Calculated properties

1. amorphous mixed oxide of indium, gallium and zinc in the atomic proportions 3:2:1, In atom (bonded to 5 O; to 4 O without the defect; 2.45 Å from the defect) at interstitial H (charge +1; as a hydroxyl; nearest metals In at 2.4 Å, In at 2.6 Å, Ga at 3.0 Å, In at 3.1 Å and In at 3.3 Å): r2SCAN (remark: not checked against measurements; a learned potential made the glass; without the cell's charged background, about 0.2 eV higher per unit of positive charge; with the core hole its sign may differ) initial-state In 1s binding-energy shift (relative to its element's mean in the defect-free film) 0.47 eV, initial-state In 1s binding-energy shift (relative to the same atom without the defect) 0.04 eV
2. a-InGaO (In:Ga = 3:1), In atom (bonded to 6 O; 3.92 Å from the defect) at an O vacancy (charge +2; the missing O was bonded to 4 In; nearest metals In at 2.5 Å, In at 2.6 Å, In at 2.7 Å, In at 2.8 Å and Ga at 2.9 Å): r2SCAN (remark: not checked against measurements; a learned potential made the glass; without the cell's charged background, about 0.2 eV higher per unit of positive charge; with the core hole its sign may differ) initial-state In 1s binding-energy shift (relative to its element's mean in the defect-free film) 0.16 eV, initial-state In 1s binding-energy shift (relative to the same atom without the defect) 0.13 eV
3. a-InGaO (In:Ga = 1:1), In atom (bonded to 4 O; to 5 O without the defect; 2.55 Å from the defect) at an O vacancy holding one H (charge +1; as H on metal; the missing O was bonded to 3 In and 1 Ga; nearest metals In at 2.0 Å, In at 2.1 Å, Ga at 2.4 Å, In at 2.6 Å and In at 3.8 Å): r2SCAN (remark: not checked against measurements; a learned potential made the glass; without the cell's charged background, about 0.2 eV higher per unit of positive charge; with the core hole its sign may differ) initial-state In 1s binding-energy shift (relative to its element's mean in the defect-free film) 0.41 eV, initial-state In 1s binding-energy shift (relative to the same atom without the defect) 0.23 eV
4. a-InZnO (In:Zn = 2:1), In atom (neighbours O at 2.01, 2.04, 2.08, 2.22 and 2.34 Å; nearest metal In at 3.23 Å; 3.64 Å from the defect) at an O vacancy (charge +2; the missing O was bonded to 4 In and 1 Zn; nearest metals Zn at 2.3 Å, In at 2.4 Å, In at 2.4 Å, In at 2.5 Å and In at 2.8 Å): r2SCAN (remark: not checked against measurements; a learned potential made the glass; includes a lasting rearrangement of the glass; without the cell's charged background, about 0.2 eV higher per unit of positive charge; with the core hole its sign may differ) initial-state In 1s binding-energy shift (relative to its element's mean in the defect-free film) -0.13 eV, initial-state In 1s binding-energy shift (relative to the same atom without the defect) -0.18 eV
5. a-InZnO (In:Zn = 5:1), In atom (bonded to 6 O; 3.97 Å from the defect) at interstitial H (charge -1; as H on metal; nearest metals In at 1.8 Å, In at 2.3 Å, In at 2.5 Å, In at 3.1 Å and In at 3.1 Å): r2SCAN (remark: not checked against measurements; a learned potential made the glass; usually not the lowest form at this charge; includes a lasting rearrangement of the glass; without the cell's charged background, about 0.2 eV higher per unit of positive charge; with the core hole its sign may differ) initial-state In 1s binding-energy shift (relative to its element's mean in the defect-free film) -0.05 eV, initial-state In 1s binding-energy shift (relative to the same atom without the defect) -0.10 eV
6. a-In2O3, In atom (bonded to 6 O; 3.69 Å from the defect) at an O vacancy holding one H (charge +1; as H on metal; the missing O was bonded to 3 In; nearest metals In at 2.1 Å, In at 2.2 Å, In at 2.3 Å, In at 3.1 Å and In at 3.2 Å): r2SCAN (remark: not checked against measurements; a learned potential made the glass; without the cell's charged background, about 0.2 eV higher per unit of positive charge; with the core hole its sign may differ) initial-state In 1s binding-energy shift (relative to its element's mean in the defect-free film) -0.51 eV, initial-state In 1s binding-energy shift (relative to the same atom without the defect) -0.02 eV
7. a-InGaO (In:Ga = 2:1), In atom (bonded to 6 O; 3.96 Å from the defect) at an O vacancy holding one H (charge +1; as H on metal; the missing O was bonded to 2 In and 2 Ga; nearest metals In at 1.9 Å, Ga at 2.0 Å, In at 2.1 Å, Ga at 2.9 Å and Ga at 3.6 Å): r2SCAN (remark: not checked against measurements; a learned potential made the glass; includes a lasting rearrangement of the glass; without the cell's charged background, about 0.2 eV higher per unit of positive charge; with the core hole its sign may differ) initial-state In 1s binding-energy shift (relative to its element's mean in the defect-free film) -0.36 eV, initial-state In 1s binding-energy shift (relative to the same atom without the defect) 0.06 eV
8. InGaZnO4 (amorphous, quench rate = 3 K/ps), In atom (bonded to 6 O; 3.87 Å from the defect) at interstitial H (charge -1; as a hydroxyl; nearest metals Ga at 2.4 Å, Ga at 2.4 Å, Zn at 2.6 Å, Ga at 3.2 Å and Ga at 3.3 Å): r2SCAN (remark: not checked against measurements; a learned potential made the glass; it may ionize in a larger cell; metals trap two of the electrons, and in HSE06 such forms are almost never as stable as charge +1; without the cell's charged background, about 0.2 eV higher per unit of positive charge; with the core hole its sign may differ) initial-state In 1s binding-energy shift (relative to its element's mean in the defect-free film) 0.11 eV, initial-state In 1s binding-energy shift (relative to the same atom without the defect) -0.01 eV
9. amorphous mixed oxide of indium, gallium and zinc in the atomic proportions 4:1:1, In atom (bonded to 6 O; 3.75 Å from the defect) at interstitial H (charge -1; as H on metal; nearest metals In at 1.8 Å, In at 3.1 Å, In at 3.4 Å, In at 3.5 Å and In at 3.5 Å): r2SCAN (remark: not checked against measurements; a learned potential made the glass; usually not the lowest form at this charge; without the cell's charged background, about 0.2 eV higher per unit of positive charge; with the core hole its sign may differ) initial-state In 1s binding-energy shift (relative to its element's mean in the defect-free film) -0.62 eV, initial-state In 1s binding-energy shift (relative to the same atom without the defect) -0.06 eV
10. a-InZnO (In:Zn = 1:1), In atom (bonded to 4 O; 3.00 Å from the defect) at an O vacancy holding two H (charge +2; as one H on metal and a hydroxyl; the missing O was bonded to 2 In and 2 Zn; nearest metals Zn at 1.9 Å, In at 2.1 Å, Zn at 2.6 Å, In at 3.0 Å and In at 3.6 Å): r2SCAN (remark: not checked against measurements; a learned potential made the glass; without the cell's charged background, about 0.2 eV higher per unit of positive charge; with the core hole its sign may differ) initial-state In 1s binding-energy shift (relative to its element's mean in the defect-free film) 0.59 eV, initial-state In 1s binding-energy shift (relative to the same atom without the defect) 0.18 eV